amorphous InGaZnO4, O atom (bonded to 3 In and 1 Ga at 1.99 to 2.19 Å), defect-free, quenched sample 6; HSE06 on r2SCAN geometries (remark: such values missed their lab check; a learned potential made the glass); NQCC C_Q for ¹⁷O: -2.54 MHz